First-principles data

1. Ca3SeS2 [P-3m1, trigonal], N_S center: HSE06 transition level above valence band (0/-1) 1.09 eV, transition level below conduction band (0/-1) 2.02 eV
2. AgCd2AlTe4 (silver cadmium aluminum telluride) [I-42m, tetragonal], In_Cd center: HSE06 (remark: further charges may be stable) transition level above valence band (+1/-1) 1.70 eV, transition level below conduction band (+1/-1) 0.13 eV
3. Ga5As3S3 [Pmm2, orthorhombic], v_S center, Wyckoff 1b, (x, y, z) = (0, 0.5, 0.8): HSE06 transition level above valence band (0/-1) 1.59 eV, transition level below conduction band (0/-1) 0.12 eV
4. TbErAg2Se4 [Cmm2], Sr on Ag's site: HSE06 (remark: 4f levels left out) transition level above valence band (+1/0) 1.80 eV, transition level below conduction band (+1/0) 0.02 eV
5. silver aluminium telluride [I-42d, tetragonal], F_Te center: HSE06 transition level above valence band (+1/-1) 1.17 eV, transition level below conduction band (+1/-1) 0.95 eV
6. barium nitride hydride [R-3m, rhombohedral], H_i center: HSE06 transition level above valence band (+1/-1) 1.72 eV, transition level below conduction band (+1/-1) 0.26 eV
7. α-quartz silicon dioxide, Ga_Si center: r²SCAN transition level above valence band (+1/0) -0.18 eV, transition level above valence band (0/-1) 0.79 eV
8. RbBS3 [P21/c], Cl on S's site, site 4e at 0.06 0.7 0.87: DD-RSH-CAM transition level above valence band (+1/-1) 2.29 eV, transition level below conduction band (+1/-1) 2.38 eV